## hexagonal NaBr (P6$_{3}$/mmc, hexagonal)
HSE results
theoretical min. direct gap: 5.19 eV
experiment: NaBr (rock-salt, Fm-3m): band gap = 7.5 eV (approximate)

## orthorhombic Au$_{7}$NaRb$_{2}$ (201) (Cmmm, orthorhombic)
r²SCAN results
surface energy σ: 0.46 J/m2